First-principles data

InP (space group F-43m), ordered alloy with Cd on 1 of 8 In sites, neutral In7CdP8 cell of symmetry F-43m, in tension along [111], other stresses relaxed by DFT (PBEsol) → true tensile stress σ at ε = 15% 11.9 GPa, true tensile stress σ at ε = 17.5% 12.6 GPa, true tensile stress σ at ε = 18.8% 12.6 GPa
copper (Cu) (space group Fm$\bar{3}$m), ordered alloy with Cd substituting for 1 of 16 Cu atoms, Cu$_{15}$Cd, no net charge, symmetry Im-3m, stretched along [110], other stresses zero by r2SCAN meta-GGA → true tensile stress σ at ε = 1% 1.28 GPa, true tensile stress σ at ε = 2.5% 2.71 GPa, true tensile stress σ at ε = 5% 4.13 GPa, true tensile stress σ at ε = 6.2% 4.33 GPa, true tensile stress σ at ε = 7.5% 4.24 GPa, true tensile stress σ at ε = 10% 3.42 GPa
silica (SiO$_2$) (space group P4$_2$/mnm), rutile-type, pulled along [001] with all other stress components at zero by r2SCAN meta-GGA → true tensile stress σ at ε = 1% 6.29 GPa, true tensile stress σ at ε = 2.5% 14.9 GPa, true tensile stress σ at ε = 5% 27.4 GPa, true tensile stress σ at ε = 7.5% 37.8 GPa, true tensile stress σ at ε = 10% 46.3 GPa, true tensile stress σ at ε = 12.5% 53.0 GPa
niobium trialuminide (NbAl$_3$) (space group I4/mmm), D0_22, uniaxial-strain loading perpendicular to (001), no lateral relaxation by DFT (PBEsol) (remark: past the first instability in r2SCAN) → true tensile stress σ at ε = 18% 29.3 GPa, true tensile stress σ at ε = 21% 30.5 GPa, true tensile stress σ at ε = 24% 31.0 GPa, true tensile stress σ at ε = 27% 30.8 GPa, true tensile stress σ at ε = 30% 30.1 GPa
Ru (space group P63/mmc), in tension along [2-1-13], other stresses relaxed by RPBE → true tensile stress σ at ε = 1% 4.58 GPa, true tensile stress σ at ε = 2.5% 10.8 GPa, true tensile stress σ at ε = 5% 19.4 GPa